Calculated properties

formula	space group	case	method	remark	result
reaction Ti(N(CH3)2)4(g) + 4 SiH2I2(g) → TiSi2(s) + 2 SiI4(g) + 2 HN(CH3)2(g) + 2 CH3NCH2(g) + 4 H2(g)	-	-	ωB97M-V with measured sublimation enthalpies and rev-vdW-DF2's formation energy of the solid	this method missed its lab check	heat of reaction at 298 K (ΔH) 1.31 eV
cubic Y2O3	Ia-3	interstitial H, net spin 0 μB at charge +1 and 1 μB at charge 0	HSE06 hybrid DFT	one charge is never the lowest (negative U)	mass-weighted displacement ΔQ between charge states +1 and 0 2.88 amu^½ Å; maximum atomic displacement between charge states +1 and 0 0.15 Å
F-for-O substitution in amorphous In-Zn oxide with 2 In to every 1 Zn	-	at an O site with original Zn–O bonds of 1.89 and 1.98 Å and In–O bonds of 2.15 and 2.18 Å	DD-PBE0	a learned potential made the glass; not checked against measurements; one site in one model; includes a lasting rearrangement of the glass	incorporation energy of ½F2 into the O vacancy (initial charge +2, final charge +1, Fermi energy at the CBM, negative if exothermic) -3.93 eV
monoclinic hafnium oxide	-	lithium at an interstitial site next to nitrogen substituting for oxygen, charge -1, spin 1/2, on the O site with 4 Hf at a mean 2.20 Å, about C1 symmetry, nucleus: Hf with 6 O at 2.07 to 2.30 Å, 1 N at 2.16 Å and 1 Li at 2.68 Å, 3.34 Å from the atom with the most spin	HSE06 hybrid DFT	this charge is never the stable one	net unpaired spin inside the atomic Voronoi polyhedron 0.116 electrons; site-projected net spin of s character (PAW sphere) 0.001 electrons; local p-channel spin population (PAW-sphere projection) 0.002 electrons; d-orbital spin population in the atom's PAW sphere 0.103 electrons
ZrO2:Sn (Pca2₁, Sn on 6.25% of cation sites)	-	(001) film, 0% biaxial strain, Zr30Sn2O64 SQS cell, homogeneous polarization switching with polar and spacer layers interchanged	HSE06 on r²SCAN+rVV10 geometries	-	calculated energy band gap (at the transition state) 5.58 eV
aqueous cleavage of the B-O bond of [BF3-OSiH3]⁻ (a cluster model of borosilicate glass) by acid hydrolysis with H3O⁺	-	direct mechanism with no adduct intermediate, 3 additional explicit waters, etchant concentration 1 mol/L	ωB97M-V/SMD//B3LYP-D4	this method missed its lab check	electronic energy of the entrance-channel complex relative to the separated-reactant asymptote -47.3 kJ mol⁻¹; electronic energy of the transition state relative to the separated reactants (B-O forms, B-O breaks and H transfer) 51.8 kJ/mol; electronic energy of the exit-channel complex relative to the separated-reactant asymptote -37.8 kJ mol⁻¹
(110) diamond surface with H coverage	-	neutral As atom on C's site, periodic surface cell, 1.07 nm²	rev-vdW-DF2//r²SCAN+rVV10	r2SCAN+rVV10 missed its lab check; a carrier lies partly on the slab's underside; its electronic state is in doubt	ΔE(5→2) for segregation between atomic layers (negative if favourable) -0.97 eV; E_seg (atomic layer 5 → 3, negative if favorable) -0.25 eV; ΔE_seg from layer 5 to layer 4 (negative values favour segregation) -0.05 eV; segregation energy from the fifth atomic layer to the top atomic layer, with that site's H gone to the gas as ½ H2 (negative if favourable) -5.38 eV
α-cristobalite SiO2(101) surface with 4.9 single silanol groups per nm²	-	surface O atom (bonded to Si, and to Co of the adsorbate; 0.3 Å below the adsorbate-free surface's top heavy atom) beside the adsorbed product of the step O-Co(C5H5)* + HCOOH → O-Co(O2CH)* + CpH (earlier: CoCp2 binds at O-H and loses Cp as CpH), surface coverage 0.61 nm⁻²	r²SCAN on r²SCAN+rVV10 geometries	the product may have lower forms	Bader charge on O in the ground state -1.45 e; Bader atomic charge q(O) in the core-hole final state, hole charge counted -0.83 e
the reaction TaCp2N* → TaCp2* + N* on N-terminated ε-TaN(10-11)	-	-	harmonic transition-state theory on rev-vdW-DF2	this method missed its lab check on barriers; the saddle has no imaginary mode on a rigid slab; the barrier may be far too high, as the path may not begin at the reactant's lowest pose	300 °C reverse rate constant per site at unit coverages, log10(k/s⁻¹) 0.6
clean diamond(100)-(2×1) surface with symmetric dimers	-	Al atom (in CH2AlCl; bonded to C and Cl, and to C of the surface) of reacted AlMe2Cl (split into CH2AlCl (on C), CH3 (on C) and H (on C)), surface coverage 0.99 nm⁻²	HSE06 ΔSCF on r²SCAN+rVV10 geometries	not checked against measurements; other products may be lower	ΔBE(Al 2p3/2) vs. Al bonded to 2 C and Cl in AlMe2Cl(g) -0.60 eV
hydroxylated α-Al2O3(0001), with 15.3 bridging OH per nm²	-	W atom (in Cl4W; bonded to 4 Cl, and to O of the surface) of the adsorbed product of the step O-H* + WCl5 → O-WCl4* + HCl, coverage 0.73 per nm²	r²SCAN+rVV10	the product may have lower forms	minimum bond distance r_min(W–Cl) 2.29 Å; largest bond length d(W–Cl) 2.37 Å; adsorbate–surface W–O bond length 1.72 Å; height h above the top non-H atom of the adsorbate-free slab 2.4 Å
a single Bi adatom on Si(100)-(2×1), with one H on each dimer atom	-	-	rev-vdW-DF2	the same calculation in r2SCAN+rVV10 missed its lab check on metal adatoms	adsorption energy relative to the free atom (negative = bound) -1.956 eV
amorphous form of Ga2O3	-	Ga atom (neighbours O at 1.84, 1.88, 1.96, 1.96 and 2.02 Å; nearest metal Ga at 2.97 Å; 2.41 Å from the defect) at interstitial H (charge +1; as a hydroxyl; nearest metals Ga at 2.4 Å, Ga at 2.4 Å, Ga at 2.5 Å, Ga at 2.5 Å and Ga at 2.6 Å)	r2SCAN meta-GGA	such values missed their lab check; a learned potential made the glass	⁷¹Ga quadrupole coupling constant (C_Q) 16.4 MHz; quadrupolar asymmetry 0.63
Y- and W-codoped o-Hf0.5Zr0.5O2 (Pca2₁), Y at 6.25% and W at 3.12% of the cation sublattice	-	0 GPa, Zr15Hf14Y2WO64 quasirandom supercell, single configuration	HSE06 hybrid DFT	not checked against measurements	mean optical dielectric constant 4.56
gaseous Cu(P(CH3)3)Cp	-	10 Pa in N2 diluent (100 Pa)	unimolecular rate theory on ωB97M(2)//PBE0-D3(BJ)	the same calculation in ωB97M-V missed its lab check on main-group rates	upper bound on the total one-step unimolecular decomposition rate constant, as log10(k/s⁻¹), at 100 °C -16.6; upper bound on the total one-step unimolecular decomposition rate constant, as log10(k/s⁻¹), at 200 °C -9.4; upper bound on the total one-step unimolecular decomposition rate constant, as log10(k/s⁻¹), at 300 °C -4.7; upper bound on the total one-step unimolecular decomposition rate constant, as log10(k/s⁻¹), at 400 °C -1.3; lower bound on the temperature at which the total one-step unimolecular decomposition rate reaches 0.01 s⁻¹ 375 °C
Ga-Zn-O in the amorphous phase (Ga:Zn at. ratio 5:1)	-	O atom (neighbours Ga at 1.80 Å (which has 4 O), Ga at 1.83 Å (4 O), Zn at 2.03 Å (5 O)), undefected host, quenched structure no. 7, broadening width 1 eV, energies corrected to reproduce the experimental peak in ZnO	r²SCAN with a full core hole	not checked against measurements; a learned potential made the glass	X-ray absorption cross-section σ at O K-edge peak 1 of 2 0.91 Mb; σ_abs at O K-edge peak 2 of 2 1.03 Mb